Sm₂CrB₂ (#136) by PBE => lattice parameter along the a axis 5.829 Å, c-axis length 10.39 Å
Na₂TaNbO₆ (#146), uniaxial strain ∥ [0001]: +1.5% by PBE => lattice parameter along the a axis 5.529 Å, c-axis length 14.03 Å, density ρ 5.577 g cm⁻³, mean distance to the closest neighbouring atom 2.021 Å, maximum first-shell bond length around sodium 2.586 Å, mean lateral strain ε_lat -0.336 %
HfWTi₂O₈ (#8) by r2SCAN => lattice parameter along the a axis 12.22 Å, lattice constant b 3.934 Å, c-axis length 6.652 Å, density ρ 6.340 g cm⁻³, mean distance to the closest neighbouring atom 1.901 Å, lattice angle β of the conventional cell 106.3 °
BiTaSe₄, nanosheet by PBE => lattice parameter along the a axis 3.638 Å, lattice constant b 6.869 Å, mean distance to the closest neighbouring atom 2.639 Å, separation of the outermost nuclei along the surface normal 3.469 Å, minimum distance from Ta to its nearest neighbors 2.506 Å, maximum first-shell bond length around tantalum 2.675 Å
Ag₅CuSn₂ (#6), uniaxial strain ∥ [010]: +1% by r2SCAN => lattice parameter along the a axis 7.864 Å, lattice constant b 4.730 Å, c-axis length 7.876 Å, density ρ 9.616 g cm⁻³, mean distance to the closest neighbouring atom 2.873 Å, minimum distance from Cu to its nearest neighbors 2.785 Å
Ru2Ni5Ge2Si2 (P3m1) by PBEsol => lattice parameter along the a axis 3.965 Å, c-axis length 10.10 Å, density ρ 8.416 g cm⁻³, mean distance to the closest neighbouring atom 2.342 Å
MnFePtNi₉ (#38), uniaxial strain ∥ [100]: +1.5% by PBEsol => lattice parameter along the a axis 3.578 Å, lattice constant b 4.981 Å, c-axis length 14.95 Å, density ρ 10.40 g cm⁻³, mean distance to the closest neighbouring atom 2.445 Å, minimum distance from Ni to its nearest neighbors 2.425 Å
SiGe2N4 (P21/m), +0.5% biaxial strain in the (001) plane by r2SCAN => lattice parameter along the a axis 7.916 Å, lattice constant b 3.035 Å, c-axis length 7.889 Å, density ρ 4.632 g cm⁻³, mean distance to the closest neighbouring atom 1.777 Å, minimum distance from N to its nearest neighbors 1.726 Å
Bi₃Sb₃Se₄S₂ (#156) by r²SCAN+D3(BJ) => lattice parameter along the a axis 4.096 Å, c-axis length 23.13 Å, density ρ 6.781 g cm⁻³, mean distance to the closest neighbouring atom 2.838 Å, minimum distance from Se to its nearest neighbors 2.816 Å, maximum first-shell bond length around selenium 3.078 Å
CdZnS2 (R3m), -1% biaxial strain in the (0001) plane by PBE => lattice parameter along the a axis 3.964 Å, c-axis length 19.96 Å, density ρ 4.437 g cm⁻³, mean distance to the closest neighbouring atom 2.400 Å, minimum distance from S to its nearest neighbors 2.343 Å, maximum first-shell bond length around sulfur 2.544 Å
Hf₄AlN₃ (#194), biaxially strained by -1% in the (0001) plane by PBEsol => lattice parameter along the a axis 3.133 Å, c-axis length 24.78 Å, density ρ 12.34 g cm⁻³, mean distance to the closest neighbouring atom 2.305 Å, minimum distance from Hf to its nearest neighbors 2.206 Å, maximum first-shell bond length around hafnium 2.258 Å
InGa₂AlO₆ (#146), biaxially strained by +2% in the (0001) plane by PBE => lattice parameter along the a axis 5.246 Å, c-axis length 13.47 Å, density ρ 5.856 g cm⁻³, mean distance to the closest neighbouring atom 1.974 Å, minimum distance from Ga to its nearest neighbors 1.970 Å, maximum first-shell bond length around gallium 2.157 Å